With r²SCAN, we obtain for FrRb2Ag3As2 [No. 166] a D_calc of 5.758 g/cc, a mean distance to the closest neighbouring atom of 2.983 Å, a unit-cell edge length a of 6.269 Å, a unit-cell edge length c of 22.05 Å and a ⟨d_NN⟩ (As site, 3-fold coordination) of 2.549 Å. With GGA-PBEsol, we obtain for Sr2CdO3 [Immm] a calculated minimum vertical band gap of 2.202 eV. Calculations on Ra3SrTe4 [No. 65] with PET-MAD-S 1.6 (machine-learned potential) yield a lowest optical phonon frequency at Γ (imaginary shown as negative) of 31.70 1/cm. Calculations on Au2SnIn [No. 225] with LDA yield a density of states within about 0.2 eV of the Fermi energy of 0.429 states/eV per atom and a Fermi velocity averaged over the Fermi surface of 12.40 10⁵ m/s.